{"formula": "Al₅W", "sg": "P6₃22", "case": "averaged over orientations, single crystal with fully diffuse surfaces", "xc": "PBEsol + a Boltzmann size-effect model", "remark": "not checked against measurements; its bulk resistivity comes from a calculation that missed its lab check", "ρ(295 K) of a square wire, w = h = 5 nm [micro-ohm cm]": 60.6, "ρ(295 K) of a square wire, w = h = 10 nm [micro-ohm cm]": 36.2, "ρ(295 K) of a square wire, w = h = 20 nm [micro-ohm cm]": 23.7, "ρ(295 K) of a square wire, w = h = 50 nm [micro-ohm cm]": 16.1}
{"formula": "face-centered cubic lithium", "case": "(110) top surface, current along [1-10], single crystal with fully diffuse surfaces", "xc": "r²SCAN + a Boltzmann size-effect model", "remark": "not checked against measurements", "ρ(295 K) of a square wire, w = h = 5 nm [micro-ohm cm]": 26.5, "ρ(295 K) of a square wire, w = h = 10 nm [micro-ohm cm]": 17.8, "ρ(295 K) of a square wire, w = h = 20 nm [micro-ohm cm]": 13.3}
{"formula": "L12 TiRh₃", "case": "averaged over orientations, single crystal with fully diffuse surfaces", "xc": "r²SCAN + a Boltzmann size-effect model", "remark": "not checked against measurements; its bulk resistivity comes from a calculation that missed its lab check", "ρ(295 K) of a square wire, w = h = 5 nm [micro-ohm cm]": 26.6, "ρ(295 K) of a square wire, w = h = 10 nm [micro-ohm cm]": 19.2, "ρ(295 K) of a square wire, w = h = 20 nm [micro-ohm cm]": 15.5, "ρ(295 K) of a square wire, w = h = 50 nm [micro-ohm cm]": 13.3}
{"formula": "D022 tantalum trialuminide", "sg": "I4/mmm", "case": "(100) top surface, current along [010], single crystal with fully diffuse surfaces, D022 structure", "xc": "r²SCAN + a Boltzmann size-effect model", "remark": "not checked against measurements; its bulk resistivity comes from a calculation that missed its lab check", "ρ(295 K) of a square wire, w = h = 5 nm [micro-ohm cm]": 143, "ρ(295 K) of a square wire, w = h = 10 nm [micro-ohm cm]": 85.3, "ρ(295 K) of a square wire, w = h = 20 nm [micro-ohm cm]": 55.1}
{"formula": "NbAu₂", "sg": "P6/mmm", "case": "(10-10) top surface, current along [0001], single crystal with fully diffuse surfaces", "xc": "PBEsol + a Boltzmann size-effect model", "remark": "not checked against measurements; its bulk resistivity comes from a calculation that missed its lab check; the phonons aren't converged; the lattice has imaginary phonons at 295 K in one or more functionals", "ρ(295 K) of a square wire, w = h = 5 nm [micro-ohm cm]": 14.3, "ρ(295 K) of a square wire, w = h = 10 nm [micro-ohm cm]": 12.4, "ρ(295 K) of a square wire, w = h = 20 nm [micro-ohm cm]": 11.2}
{"formula": "L12 trinickel silicide", "case": "averaged over orientations, single crystal with fully diffuse surfaces", "xc": "r²SCAN + a Boltzmann size-effect model", "remark": "not checked against measurements; its bulk resistivity comes from a calculation that missed its lab check", "ρ(295 K) of a square wire, w = h = 5 nm [micro-ohm cm]": 87.7, "ρ(295 K) of a square wire, w = h = 10 nm [micro-ohm cm]": 61.5, "ρ(295 K) of a square wire, w = h = 20 nm [micro-ohm cm]": 48.2, "ρ(295 K) of a square wire, w = h = 50 nm [micro-ohm cm]": 40.3}
{"formula": "CaNi₂P₂", "sg": "I4/mmm", "case": "(001) top surface, current in that plane and perpendicular to [100], single crystal with fully diffuse surfaces", "xc": "r²SCAN + a Boltzmann size-effect model", "remark": "not checked against measurements; its bulk resistivity comes from a calculation that missed its lab check", "ρ(295 K) of a square wire, w = h = 5 nm [micro-ohm cm]": 48.4, "ρ(295 K) of a square wire, w = h = 10 nm [micro-ohm cm]": 33.2, "ρ(295 K) of a square wire, w = h = 20 nm [micro-ohm cm]": 25.4}
{"formula": "CaCu2Si2", "sg": "I4/mmm", "case": "(100) top surface, current in that plane and perpendicular to [010], single crystal with fully diffuse surfaces", "xc": "r²SCAN + a Boltzmann size-effect model", "remark": "not checked against measurements; its bulk resistivity comes from a calculation that missed its lab check", "ρ(295 K) of a square wire, w = h = 5 nm [micro-ohm cm]": 23.2, "ρ(295 K) of a square wire, w = h = 10 nm [micro-ohm cm]": 15.3, "ρ(295 K) of a square wire, w = h = 20 nm [micro-ohm cm]": 11.0}
{"formula": "CaCu5-type SrCu₅", "case": "averaged over orientations, single crystal with fully diffuse surfaces", "xc": "r²SCAN + a Boltzmann size-effect model", "remark": "not checked against measurements; its bulk resistivity comes from a calculation that missed its lab check", "ρ(295 K) of a square wire, w = h = 5 nm [micro-ohm cm]": 36.8, "ρ(295 K) of a square wire, w = h = 10 nm [micro-ohm cm]": 24.1, "ρ(295 K) of a square wire, w = h = 20 nm [micro-ohm cm]": 17.5, "ρ(295 K) of a square wire, w = h = 50 nm [micro-ohm cm]": 13.6}
{"formula": "L10 CuAu", "sg": "P4/mmm", "case": "(001) top surface, current along [100], single crystal with fully diffuse surfaces", "xc": "RPBE + a Boltzmann size-effect model", "remark": "not checked against measurements; its bulk resistivity comes from a calculation that missed its lab check; the lattice has imaginary phonons at 295 K in one or more functionals", "ρ(295 K) of a square wire, w = h = 5 nm [micro-ohm cm]": 17.2, "ρ(295 K) of a square wire, w = h = 10 nm [micro-ohm cm]": 10.8, "ρ(295 K) of a square wire, w = h = 20 nm [micro-ohm cm]": 7.30}
{"formula": "hcp calcium", "case": "(11-20) top surface, current along [0001], single crystal with fully diffuse surfaces", "xc": "r²SCAN + a Boltzmann size-effect model", "remark": "not checked against measurements", "ρ(295 K) of a square wire, w = h = 5 nm [micro-ohm cm]": 27.1, "ρ(295 K) of a square wire, w = h = 10 nm [micro-ohm cm]": 17.3, "ρ(295 K) of a square wire, w = h = 20 nm [micro-ohm cm]": 12.1}
{"formula": "V3PN", "sg": "Cmcm", "case": "(101) top surface, current in that plane and perpendicular to [10-1], single crystal with fully diffuse surfaces", "xc": "r²SCAN + a Boltzmann size-effect model", "remark": "not checked against measurements; its bulk resistivity comes from a calculation that missed its lab check; the mean free path is too short for Boltzmann transport to be reliable", "ρ(295 K) of a square wire, w = h = 5 nm [micro-ohm cm]": 135, "ρ(295 K) of a square wire, w = h = 10 nm [micro-ohm cm]": 113, "ρ(295 K) of a square wire, w = h = 20 nm [micro-ohm cm]": 103}
{"formula": "YNi₄B", "sg": "P6/mmm", "case": "(10-11) top surface, current in that plane and perpendicular to [-12-10], single crystal with fully diffuse surfaces", "xc": "r²SCAN + a Boltzmann size-effect model", "remark": "not checked against measurements; its bulk resistivity comes from a calculation that missed its lab check", "ρ(295 K) of a square wire, w = h = 5 nm [micro-ohm cm]": 44.0, "ρ(295 K) of a square wire, w = h = 10 nm [micro-ohm cm]": 29.3, "ρ(295 K) of a square wire, w = h = 20 nm [micro-ohm cm]": 21.9}
{"formula": "LuPdIn", "sg": "P6̄2m", "case": "(11-20) top surface, current along [0001], single crystal with fully diffuse surfaces", "xc": "r²SCAN + a Boltzmann size-effect model", "remark": "not checked against measurements; its bulk resistivity comes from a calculation that missed its lab check; the phonons aren't converged", "ρ(295 K) of a square wire, w = h = 5 nm [micro-ohm cm]": 32.6, "ρ(295 K) of a square wire, w = h = 10 nm [micro-ohm cm]": 28.8, "ρ(295 K) of a square wire, w = h = 20 nm [micro-ohm cm]": 27.0}
{"formula": "scandium monogermanide", "sg": "Cmcm", "case": "averaged over orientations, single crystal with fully diffuse surfaces", "xc": "RPBE + a Boltzmann size-effect model", "remark": "not checked against measurements; its bulk resistivity comes from a calculation that missed its lab check", "ρ(295 K) of a square wire, w = h = 5 nm [micro-ohm cm]": 106, "ρ(295 K) of a square wire, w = h = 10 nm [micro-ohm cm]": 71.0, "ρ(295 K) of a square wire, w = h = 20 nm [micro-ohm cm]": 53.7, "ρ(295 K) of a square wire, w = h = 50 nm [micro-ohm cm]": 44.1}
{"formula": "NbRh₃", "sg": "P6₃/mmc", "case": "(0001) top surface, current along [11-20], single crystal with fully diffuse surfaces", "xc": "r²SCAN + a Boltzmann size-effect model", "remark": "not checked against measurements; its bulk resistivity comes from a calculation that missed its lab check", "ρ(295 K) of a square wire, w = h = 5 nm [micro-ohm cm]": 29.4, "ρ(295 K) of a square wire, w = h = 10 nm [micro-ohm cm]": 20.4, "ρ(295 K) of a square wire, w = h = 20 nm [micro-ohm cm]": 15.7}
{"formula": "orthorhombic copper germanide", "case": "averaged over orientations, single crystal with fully diffuse surfaces, with the a axis shorter than b", "xc": "PBEsol + a Boltzmann size-effect model", "remark": "not checked against measurements; its bulk resistivity comes from a calculation that missed its lab check", "ρ(295 K) of a square wire, w = h = 5 nm [micro-ohm cm]": 26.5, "ρ(295 K) of a square wire, w = h = 10 nm [micro-ohm cm]": 16.9, "ρ(295 K) of a square wire, w = h = 20 nm [micro-ohm cm]": 12.1, "ρ(295 K) of a square wire, w = h = 50 nm [micro-ohm cm]": 9.23}
{"formula": "AlB2-type magnesium diboride", "case": "averaged over orientations, single crystal with fully diffuse surfaces", "xc": "r²SCAN + a Boltzmann size-effect model", "remark": "not checked against measurements; its bulk resistivity comes from a calculation that missed its lab check", "ρ(295 K) of a square wire, w = h = 5 nm [micro-ohm cm]": 25.4, "ρ(295 K) of a square wire, w = h = 10 nm [micro-ohm cm]": 16.0, "ρ(295 K) of a square wire, w = h = 20 nm [micro-ohm cm]": 11.1, "ρ(295 K) of a square wire, w = h = 50 nm [micro-ohm cm]": 8.11}
{"formula": "Al₅Mo", "sg": "R3̄c", "case": "(11-20) top surface, current in that plane and perpendicular to [1-100], single crystal with fully diffuse surfaces", "xc": "r²SCAN + a Boltzmann size-effect model", "remark": "not checked against measurements; its bulk resistivity comes from a calculation that missed its lab check", "ρ(295 K) of a square wire, w = h = 5 nm [micro-ohm cm]": 61.6, "ρ(295 K) of a square wire, w = h = 10 nm [micro-ohm cm]": 40.9, "ρ(295 K) of a square wire, w = h = 20 nm [micro-ohm cm]": 29.8}
{"formula": "hexagonal tantalum diboride", "case": "(10-11) top surface, current along [-12-10], single crystal with fully diffuse surfaces", "xc": "r²SCAN + a Boltzmann size-effect model", "remark": "not checked against measurements; its bulk resistivity comes from a calculation that missed its lab check", "ρ(295 K) of a square wire, w = h = 5 nm [micro-ohm cm]": 23.1, "ρ(295 K) of a square wire, w = h = 10 nm [micro-ohm cm]": 17.3, "ρ(295 K) of a square wire, w = h = 20 nm [micro-ohm cm]": 14.4}
{"formula": "Cu3Au-type ScIr₃", "case": "averaged over orientations, single crystal with fully diffuse surfaces", "xc": "r²SCAN + a Boltzmann size-effect model", "remark": "not checked against measurements; its bulk resistivity comes from a calculation that missed its lab check", "ρ(295 K) of a square wire, w = h = 5 nm [micro-ohm cm]": 34.5, "ρ(295 K) of a square wire, w = h = 10 nm [micro-ohm cm]": 27.7, "ρ(295 K) of a square wire, w = h = 20 nm [micro-ohm cm]": 24.4, "ρ(295 K) of a square wire, w = h = 50 nm [micro-ohm cm]": 22.5}
{"formula": "Rh₂As", "sg": "Fm3̄m", "case": "averaged over orientations, single crystal with fully diffuse surfaces", "xc": "r²SCAN + SOC + a Boltzmann size-effect model", "remark": "not checked against measurements; its bulk resistivity comes from a calculation that missed its lab check", "ρ(295 K) of a square wire, w = h = 5 nm [micro-ohm cm]": 24.3, "ρ(295 K) of a square wire, w = h = 10 nm [micro-ohm cm]": 14.5, "ρ(295 K) of a square wire, w = h = 20 nm [micro-ohm cm]": 9.43, "ρ(295 K) of a square wire, w = h = 50 nm [micro-ohm cm]": 6.39}
{"formula": "L12 VIr₃", "case": "(001) top surface, current along [100], single crystal with fully diffuse surfaces", "xc": "r²SCAN + a Boltzmann size-effect model", "remark": "not checked against measurements; its bulk resistivity comes from a calculation that missed its lab check", "ρ(295 K) of a square wire, w = h = 5 nm [micro-ohm cm]": 33.7, "ρ(295 K) of a square wire, w = h = 10 nm [micro-ohm cm]": 22.1, "ρ(295 K) of a square wire, w = h = 20 nm [micro-ohm cm]": 16.3}
{"formula": "epsilon-Au₃In", "case": "(101) top surface, current in that plane and perpendicular to [010], single crystal with fully diffuse surfaces, with the a axis shorter than b", "xc": "r²SCAN + a Boltzmann size-effect model", "remark": "not checked against measurements; its bulk resistivity comes from a calculation that missed its lab check", "ρ(295 K) of a square wire, w = h = 5 nm [micro-ohm cm]": 31.0, "ρ(295 K) of a square wire, w = h = 10 nm [micro-ohm cm]": 20.6, "ρ(295 K) of a square wire, w = h = 20 nm [micro-ohm cm]": 15.6}